Computed values

Calculations on gaseous PCl2(NiPr2)⁻ (doublet, anion of: dichloro(diisopropylamino)phosphine) with ωB97X-D3(BJ) yield a shortest centre–ligand P–Cl bond distance of 2.445 Å, a largest P–Cl separation between centre and ligand of 2.462 Å, a P–N separation of 1.662 Å, a chlorine–phosphorus–chlorine angle of 152 deg and a bond angle ∠(Cl–P–N) of 95 deg.